Computed values

Calculations on a single N$_2$ molecule on a suspended h-BN monolayer with a two-ring decavacancy whose 8 edge atoms are each saturated by a single H (the relaxed defect's two sides differ, and one is called the upper) with HSE06-D3(BJ) on r²SCAN+rVV10 geometries (remark: r2SCAN+rVV10 missed its lab check on the few such cases measured) yield an adsorption energy (in its physisorption well on the upper side on the way in, negative if bound) of -0.113 eV.
With PBE0-D3(BJ)//ωB97X-D3(BJ), we obtain for the gas-phase dissociative ionization e⁻ + W(CO)4(py) → W(CO)3(py) + CO⁺ + 2 e⁻ (py: pyridine) (remark: not checked against measurements) an E$_{th}$ (thermochemical, 0 K) of 15.93 eV.
Calculations on S bound to the Al vacancy in Al$_3$Nb in I4/mmm (the lowest of the inequivalent Al sites, S next to 4 Nb and 8 Al, including the vacancy's formation, S taken from S2 gas, removed Al referred to the pure element) with PBEsol on rescaled r²SCAN geometries (remark: not checked against measurements) yield an E$_{sol}$ (no ZPE) of 0.68 eV and a solution energy including r2SCAN zero-point energy of 0.70 eV.
With r²SCAN on r²SCAN+rVV10 geometries, we obtain for intact adsorbed AsH3 on clean In$_{0.5}$Ga$_{0.5}$As(110) (coverage 0.69 per nm²) (remark: the alloy is an ordered stand-in) a change in vacuum level on adsorption (after minus before) of -0.42 eV.
Calculations on (001)-oriented polar orthorhombic ZrO$_2$ (space group Pca2_1) between short-circuited zirconium-terminated ZrN(111) electrodes (8 cation planes thick, rock-salt ZrN strained to fit the film, abrupt single-domain model, polarization counted from cubic fluorite) with LDA on r²SCAN+rVV10 geometries (remark: the same calculation in HSE06 missed its lab check; the electrode is strained by up to 6.2%; a band edge is near the Fermi level in r2SCAN+rVV10, so carriers may spill into the film; electrons in the film probably pin an interface's barrier) yield an electron barrier height for polarization directed away from the interface of 0.62 eV and a Schottky barrier for electrons Φ$_{Bn}$ (P toward the contact) of 0.15 eV.
Calculations on the $\mathrm{W_{Hf}}$-$\mathrm{C_{O}}$ complex in monoclinic HfO$_2$ (charge -2, spin 1, on the O site with 4 Hf at a mean 2.20 Å, about C1 symmetry, nucleus: Hf with 7 O at 2.03 to 2.27 Å, 3.92 Å from the atom with the most spin) with hybrid DFT (HSE06) (remark: hardly checked against measurements for such a metal; the isotropic part lacks core polarization) yield a ¹⁷⁷Hf isotropic hyperfine parameter a$_{iso}$ of 6.59 MHz and a ¹⁷⁷Hf anisotropic hyperfine parameter b (A∥ = a + 2b) of -0.19 MHz.
Calculations on one impact of a neutral 50 eV Ar atom on fluorine-terminated silicon (100) in the 2×1 reconstruction (one F at each end of every dimer) (incident at 75° from the normal, on a line that passes 0.63 Å from F 1.5 Å above the top and 1.83 Å from F 1.5 Å above the top, slab at 0 K) with DFT (r2SCAN) (remark: not checked against measurements; an atom too slow to escape was removed all the same; one trajectory, not a mean) yield a residual energy change ΔE (relaxed slab and departed species at rest minus unperturbed slab and free projectile) of 8.85 eV.
Calculations on CH$_3$N(CH)CH$_2$ adsorbed on the Pt(111) surface with optB88-vdW//rev-vdW-DF2 (remark: the same calculation in rev-vdW-DF2 missed its lab check) yield a reaction energy to form it from the gases CH$_4$, NH$_3$ and H$_2$ of 2.19 eV.